Simulation summary

DFT (r2SCAN) predicts that (100) cleavage through a layer of substitutional Ir on Ti sites in titanium nitride (#225) (2.79 Ir/nm² (1 per 4 in-plane primitive cells), charge-neutral cell, cleaved between planes 2.12 Å apart, Ti and N in the outermost layer of both faces) has a rigid separation energy (at a rigid opening of 0.25 Å) of 0.452 J/m², a rigid separation energy (at a rigid opening of 0.34 Å) of 0.713 J/m², a rigid separation energy (at a rigid opening of 0.45 Å) of 1.031 J/m², a rigid separation energy (at a rigid opening of 0.65 Å) of 1.523 J/m², a rigid separation energy (at a rigid opening of 0.9 Å) of 1.982 J/m² and a rigid separation energy (at a rigid opening of 1.4 Å) of 2.484 J/m². HISS gives an O vacancy near the SiO<sub>2</sub>/strained-Si<sub>0.5</sub>Ge<sub>0.5</sub>(001) interface, strain set by Si (2.0 Å into the amorphous SiO2 from interface 1, total charge +1, reaction: among the atoms of Si-H-Si, a step that breaks Si-H and forms Si-Si and O-H) (remark: one path at one site in one model; a more direct path may be much lower; not checked against measurements) a forward barrier of 3.01 eV. DFT (LDA) predicts that monoclinic (P21/c) Hf0.5Zr0.5O2 with Ba on 3.12% of the cation sites and Ta on 6.25% of the cation sites (stress-free, one quasi-random Zr15Hf14Ta2BaO64 cell) (remark: not checked against measurements) has an energy relative to the polar Pca21 phase of -37.1 meV per formula unit. r²SCAN+rVV10 predicts that Ru_2 cluster on α-cristobalite SiO<sub>2</sub>(101) functionalized with Cl at 4.9 per nm² (adsorption only, no surface reaction) (remark: this method missed its lab check; rests on an intact structure that is metastable against reacting with the surface; the flat form may be barely stable, or a saddle; its magnetic state differs between methods) has an energy of the heaped or upright form less the flat-lying form of 0.29 eV. binary-encounter-Bethe (BEB) theory on G0W0 levels//ωB97X-D3(BJ) gives gaseous SiMe3(OMe) (name: methoxytrimethylsilane) (remark: not checked against measurements) a total electron-impact ionization cross section at 100 eV of 17.1 Å², a total electron-impact ionization cross section at 200 eV of 13.5 Å², a total electron-impact ionization cross section at 500 eV of 7.87 Å² and a total electron-impact ionization cross section at 1000 eV of 4.76 Å². DFT (r2SCAN) gives Mg-doped 4H-SiC (P6₃mc, 1.56% of C sites substituted, 7.6×10²⁰ cm⁻³) (neutral dopants in a periodic cell, on a hexagonal site adjacent to 4 Si, pure-host r2SCAN lattice, site symmetry m, spin-orbit coupling excluded) (remark: not checked against measurements; another form is close in energy, and other methods may prefer it) a shift of the valence band edge on doping (aligned at the host's cores) of -0.087 eV, a spectral weight kept by the valence band edge of 89 %, a share of the valence band edge on Mg of 0.2 %, a spin splitting of the valence band edge (minority minus majority) of 0.017 eV, a shift of the conduction band edge on doping (aligned at the host's cores) of 0.094 eV and a spectral weight kept by the conduction band edge of 84 %. HSE06 on r²SCAN geometries gives a Zn atom (bonded to 3 O; 3.44 Å from the defect) at an O vacancy holding two H (charge 0; as two H on metals; the missing O was bonded to 3 Ga; nearest metals Ga at 1.7 Å, Ga at 1.9 Å, Ga at 2.3 Å, Ga at 3.3 Å and Ga at 3.4 Å) in amorphous Ga-Zn-O with Ga:Zn = 5:1 (remark: such values missed their lab check; a learned potential made the glass) a quadrupole coupling C_Q of ⁶⁷Zn of 43.1 MHz. r²SCAN+rVV10 with HSE06 band edges gives sulfur-site bismuth (Bi<sub>S</sub>) in stibnite (antimony trisulfide) (4c Wyckoff site, 3 Sb neighbors at an average of 2.75 Å, chemical potentials referenced to the elemental phases (Δμ<sub>i</sub> = 0)) (remark: a lower state may be missing; not checked against measurements) a formation energy with Fermi level in mid gap of 1.50 eV and a most stable charge with Fermi level in mid gap of 1 e. RPBE on rescaled rev-vdW-DF2 geometries gives Co/Si-terminated CoSi<sub>2</sub>(110) with Cl in a subsurface interstitial position (1.2 chlorine atoms per nm², in the most stable of the sites lying 2.15 to 4.3 Å under the surface) (remark: the same calculation in rev-vdW-DF2 missed its lab check on pure metals; metastable, as a structure with a displaced host atom lies over 1 eV lower) an absorption energy (Cl taken from gaseous HCl minus ½ H2, negative if exothermic) of 5.24 eV and an energy relative to Cl on the surface of 5.90 eV. r²SCAN on r²SCAN+rVV10 geometries predicts that a surface O atom (bonded to H and 2 Sn; level with the adsorbate-free surface's top heavy atom) beside reacted acetic acid (split into C2H3O2 (on Sn) and H (on O)) on pristine rutile SnO<sub>2</sub>(110) (adsorption density 0.78 nm⁻²) (remark: other products may be lower) has a Bader charge of O (ground state) of -1.28 e and a Bader charge of O (with the core hole, counting its charge) of -0.97 e. r²SCAN+rVV10 gives the ligand transfer F* + SiFCl3 → Cl* + SiF2Cl2, which hands Cl to a top Zn atom (originally bonded to 4 F and 1 O) on fluorinated (10-10)-oriented wurtzite ZnO, fluorine areal density 11.9×10¹⁴ cm⁻² (1.34 nm² supercell) (remark: the surface is metastable, as it has a lower form) a Bader charge of the reacting Zn atom at the transition state of 1.44 e, a Bader charge of the reacting F atom at the transition state of -0.87 e, a Bader charge of the reacting Si atom at the transition state of 3.17 e and a Bader charge of the reacting Cl atom at the transition state of -0.69 e. r²SCAN-D4//ωB97X-D3(BJ) gives the gas-phase dissociation NbPhCl4 → NbPhCl3 + Cl (remark: not checked against measurements) a bond dissociation energy at 0 K of 3.34 eV. r²SCAN on r²SCAN+rVV10 geometries predicts that intact adsorbed SiH2(NMe2)2 on clean α-Al<sub>2</sub>O<sub>3</sub>(0001) slab (adsorption density 0.73 nm⁻²) (remark: partly dissociated, with a bond stretched by over 18%; a bond of the surface opens) has a shift of the vacuum level by the adsorbate (relative to the adsorbate-free surface) of -0.41 eV. DFT (r2SCAN) predicts that the recoil ejection of GeCl from the surface of bare p(2×2) buckled-dimer (100) surface of germanium modified by adding 3.1 HCl per square nanometer (whole GeCl group kicked along the outward surface normal, 3 Ge–Ge bonds to the surface, group's Ge atom 2.03 Å below the topmost atom, 1.28 nm² cell, 0 K) (remark: on a coarse k-mesh that may miss the band edges) has a theoretical band gap of the slab (before the kick) of 1.42 eV. r²SCAN on HSE06 geometries gives a defect pair of silicon-site aluminum and an oxygen-on-nitrogen antisite defect (Al<sub>Si</sub>–O<sub>N</sub>) in disilicon dinitride oxide (#36) (charge +1, spin 1/2, about C1 symmetry, nucleus: O with 2 Si at 1.73 Å and 1 Al at 1.85 Å, part of the defect, 2.89 Å from the atom with the most spin) (remark: in a test radical the isotropic part was over 25% off the all-electron value) an isotropic ¹⁷O hyperfine coupling a of 1.46 MHz and an axial ¹⁷O hyperfine coupling b (A∥ = a + 2b) of -0.17 MHz. optB88-vdW//rev-vdW-DF2 gives Zr(CH3O)(MeCp)2(CH3) adsorbed on Al-terminated D023-ZrAl3(110) (remark: the same calculation in rev-vdW-DF2 missed its lab check) an adsorption energy (negative if bound) of -1.47 eV and a formation energy (against Zr(s), CH4(g), H2O(g) and H2(g)) of 9.45 eV.